First-principles data

Interstitial carbon (Cᵢ) in monoclinic HfO₂ (charge state +2, C1 symmetry) was studied in PBEsol at r²SCAN's lattice, where its mean distance from C to 2 O neighbours (for the defect's C) equals 1.325 Å.